Calculated properties

[DFT-r2SCAN] rhombohedral Ru7Ti6Sc(21-31) [R-3, #148]: E_surf = 2.87 J m-2
[DFT-PBEsol] Al4GeP3 [P-4m2], (101) surface: E_surf = 0.89 J m-2
[r²SCAN+rVV10] orthorhombic Ca2Sr2GeTe2(111) [Fdd2, #43] (remark: may be polar): E_surf = 0.71 J m-2
[DFT-r2SCAN] triclinic Zn9InC10N20(1-10) [P1, #1]: E_surf = 0.38 J m-2
[DFT-r2SCAN] cubic PtHf3(310) [Pm-3n, #223]: E_surf = 2.02 J m-2
[DFT-r2SCAN] orthorhombic CoMnTi(211) [Imma, #74]: E_surf = 2.40 J m-2
[DFT-r2SCAN] hexagonal Ac5Si3(0001) [P63/mcm, #193]: E_surf = 0.73 J m-2
[r²SCAN+rVV10] monoclinic Ga2ZnCl4(210) [P21/c, #14]: E_surf = 0.16 J m-2